First-principles data

Calculations on intermetallic Y2MgIr2 (#15) with r²SCAN yield an avg. Bader charge (Y) of 1.64 e, an avg. Bader charge (Mg) of 1.43 e and an avg. Bader charge (Ir) of -2.36 e.
With r2SCAN+SOC, we obtain for CaZn2Cl6 (calcium zinc chloride) (#12) a r2SCAN band gap with spin-orbit coupling of 4.69 eV.
With r²SCAN, we obtain for Rh6SnSb (rhodium tin antimonide) (#225) a DOS at EF of 0.81 per eV per atom.
With r²SCAN, we obtain for ScZrB4 (scandium zirconium boride) (#71) a mean Bader atomic volume of scandium of 9.3 Å3, a mean Bader atomic volume of zirconium of 12.0 Å3 and a mean Bader atomic volume of boron of 9.9 Å3.
With r²SCAN, we obtain for Na2ZnSnO4 (P2/m) an electric field gradient Vzz at Zn of 4.01 ×10²¹ V/m², a Zn quadrupolar asymmetry parameter ηQ of 0.22, an absolute value of eQV_zz/h at the zinc nucleus of 11.8 MHz, a highest nuclear quadrupole resonance frequency of zinc of 3.51 MHz, an electric field gradient Vzz at Sn of -10.6 ×10²¹ V/m² and a Sn quadrupolar asymmetry parameter ηQ of 0.61.
Calculations on hexagonal tungsten bronze iron(III) fluoride with r2SCAN+U yield a formation energy from the elements of -2.6 eV atom⁻¹. Experimentally, FeF3 (trigonal, R-3c) has a formation enthalpy of -1042 kJ/mol, or -2.7 eV/atom.
With r²SCAN, we obtain for LiURuO6 (lithium uranium ruthenium oxide) (#163) a formation energy from the elements of -2.2 eV atom⁻¹.
With r2SCAN+rVV10, we obtain for Cs3CeCu2Cl9 (cesium cerium copper chloride) (#164) a μ0M of 0.045 T and a spin polarization at EF of -3 %.
With r²SCAN, we obtain for KBaGaF6 (potassium barium gallium fluoride) (#149) an electron DOS effective mass of 0.56 m₀, a conduction-band effective DOS at 300 K of 1e+19 cm^-3, an energy separation to the next conduction band of 1.71 eV, a mh of 20 m₀, a hole DOS mass mdh of 17 m₀ and a Nv at 300 K of 1.7e+21 cm^-3.
With r2SCAN+rVV10, we obtain for C24H16N2 (Cm) an electron DOS effective mass of 9.5 m₀, a conduction-band effective DOS at 300 K of 7.4e+20 cm^-3, an energy separation to the next conduction band of 0.00 eV, a hole DOS mass mdh of 22 m₀, a Nv at 300 K of 2.5e+21 cm^-3 and a splitting of the top two valence bands of 0.06 eV.
With HSE06, we obtain for LiCd4F10 (lithium cadmium fluoride) (#12) a calculated band-gap energy of 3.5 eV.
With HSE06, we obtain for BaYbAsBr (#160) a calculated band-gap energy of 1.1 eV.
With HSE06, we obtain for Cs2CoSiO4 (#36) a calculated band-gap energy of 4.4 eV.
With r²SCAN, we obtain for Ta3AsTe3 (#176) a reflectance trough wavelength of 430 nm and a reflectance at the dip of 35 %.
Calculations on Y8Si3SeS4 (#166) with r²SCAN yield a formation energy from the elements of -1.8 eV atom⁻¹.
With r2SCAN+rVV10, we obtain for C13H7F6N5 (#15) an E_above_hull of 291 meV/atom, a cohesive energy (E_coh) of 5.11 eV atom⁻¹ and a ρ of 1.83 g/cm3.